Relaxed structures from a DFT study of an interstitial O2 molecule in amorphous In-Ga oxide (In:Ga = 3:1)

They can include metastable forms and reference structures, such as a clean host or a free molecule. Learned potentials proposed many of the starting structures, and made any amorphous part.

A periodic cell (Ga18In54O110, charge -2), relaxed in HSE06:
182
Lattice="13.2593 0 0 0 13.2593 0 0 0 13.2593" pbc="T T T"
O 1.578 7.771 0.041
In 4.787 10.525 0.034
O 9.687 12.415 0.215
In 4.361 1.37 0.314
O 2.318 2.395 0.289
Ga 5.403 4.606 0.373
In 8.444 10.619 0.441
In 3.466 7.125 0.504
O 0.38 0.123 0.616
O 11.466 6.809 0.825
Ga 2.027 4.101 0.909
O 7.244 4.164 0.929
O 0.45 5.036 0.902
O 5.372 6.353 0.87
In 11.51 11.353 0.881
O 10.23 4.423 1.114
O 10.229 9.691 1.121
Ga 1.573 11.987 1.066
O 8.773 6.719 1.246
In 6.88 7.623 1.311
O 3.224 13.129 1.254
O 4.864 3.154 1.446
O 6.009 0.577 1.505
O 0.14 10.717 1.495
O 11.571 1.792 1.647
O 8.626 1.141 1.949
In 6.939 2.392 2.129
Ga 8.537 5.016 2.05
O 4.666 10.576 2.058
In 12.101 5.162 2.251
In 10.394 7.978 2.27
O 7.805 11.303 2.305
In 12.908 0.523 2.547
O 2.648 4.63 2.573
O 3.205 7.463 2.575
In 5.889 12.106 2.781
O 11.233 12.396 2.809
In 10.175 2.473 2.925
Ga 2.903 0.266 3.008
O 6.224 8.428 3.039
O 1.371 12.454 2.995
O 8.486 3.583 3.232
In 9.006 12.73 3.151
Ga 2.037 6.217 3.324
O 0.245 6.458 3.258
In 4.088 3.368 3.515
In 4.172 9.055 3.513
O 2.598 1.932 3.615
O 10.744 6.314 3.565
O 11.673 9.068 3.649
In 0.14 10.428 3.581
O 11.722 3.698 3.689
O 7.668 5.922 3.763
O 6.098 2.491 3.998
O 4.327 12.974 4.018
O 8.833 8.283 4.223
O 1.953 9.542 4.174
O 5.079 4.945 4.419
O 7.041 12.822 4.42
O 9.912 1.039 4.475
O 12.649 1.081 4.51
Ga 6.989 7.602 4.514
In 12.41 6.962 4.917
In 10.152 9.732 4.87
Ga 11.333 12.946 4.937
In 6.98 4.202 4.969
O 9.605 11.72 4.968
Ga 12.588 2.893 5.085
O 2.428 6.125 5.131
O 4.598 10.351 5.078
In 9.325 6.191 5.192
O 12.618 11.567 5.153
O 1.093 3.263 5.334
O 5.176 7.722 5.273
In 5.834 1.019 5.494
Ga 4.239 6.158 5.475
In 3.421 11.935 5.639
Ga 2.35 1.969 5.663
O 4.176 2.334 5.761
Ga 1.648 9.107 5.939
O 2.017 0.208 5.969
O 8.856 4.119 5.955
O 13.168 8.558 5.982
In 9.473 2.069 6.208
O 12.898 5.325 6.166
In 7.794 11.944 6.185
O 7.516 6.781 6.285
O 10.811 6.948 6.384
O 11.431 2.876 6.535
O 7.671 0.794 6.724
In 1.551 4.807 6.74
O 1.895 10.873 6.707
O 11.382 0.005 6.818
In 5.115 9.348 6.824
O 7.181 10.018 6.762
In 0.362 12.563 6.833
O 5.035 12.755 6.762
O 6.452 3.367 6.908
O 10.321 9.8 6.885
O 3.006 8.465 7.016
O 4.029 5.386 7.134
O 2.384 2.919 7.534
In 4.501 3.4 7.624
In 11.426 4.963 7.555
In 11.788 8.496 7.736
In 10.918 11.554 8.01
Ga 7.087 6.953 8.081
O 8.739 11.889 8.15
O 9.505 2.022 8.3
In 7.95 3.775 8.308
O 5.456 7.882 8.332
In 8.557 9.73 8.393
O 13.014 11.304 8.376
In 11.66 1.693 8.547
O 1.636 5.87 8.512
In 3.409 6.951 8.46
O 4.342 10.555 8.481
Ga 4.63 12.4 8.501
O 0.317 0.757 8.56
O 9.607 4.933 8.58
O 0.425 8.684 8.599
In 2.004 10.043 8.667
In 8.085 0.62 8.924
O 12.39 3.686 8.908
O 6.776 5.401 9.041
O 11.701 6.707 8.98
O 8.454 7.74 9.091
O 3.034 12.992 9.139
In 2.144 1.656 9.237
O 10.65 9.683 9.303
O 4.291 2.542 9.513
O 5.996 13.217 9.516
O 11.112 12.863 9.59
In 0.374 7.019 9.734
O 7.215 2.484 9.864
O 2.905 8.515 9.977
O 6.983 9.934 9.951
O 4.073 5.788 10.086
In 9.997 6.158 10.16
In 13.126 12.395 10.223
In 4.944 9.062 10.279
O 1.522 10.89 10.528
Ga 5.504 1.611 10.577
Ga 5.831 5.795 10.584
O 11.392 2.007 10.742
O 1.596 3.019 10.682
In 12.85 3.88 10.876
In 6.748 11.729 10.908
O 8.294 13.133 10.91
In 2.754 4.619 11.025
O 6.191 7.498 11.075
O 0.903 5.642 11.204
O 4.727 11.026 11.23
In 2.955 12.336 11.222
O 1.242 0.361 11.259
In 7.992 8.521 11.284
In 11.143 9.347 11.305
O 12.992 8.315 11.448
In 10.188 12.446 11.409
O 4.15 0.708 11.64
O 9.191 10.341 11.643
O 11.604 0.897 11.686
O 8.801 5.226 11.729
O 11.492 5.384 11.716
O 9.872 7.629 11.705
O 5.843 4.458 11.827
In 7.728 3.439 11.864
In 1.854 9.274 11.92
O 11.923 11.247 11.951
O 6.333 1.809 12.322
O 4.014 8.747 12.544
O 9.06 2.106 12.638
Ga 0.894 1.514 12.678
O 12.971 2.921 12.717
In 13.167 6.625 12.839
Ga 10.107 5.891 12.995
O 2.528 11.071 13.016
O 6.734 11.843 12.977
In 10.989 2.463 13.077
O 3.296 5.028 13.051
In 7.83 0.465 13.236
O 7.088 9.092 13.188
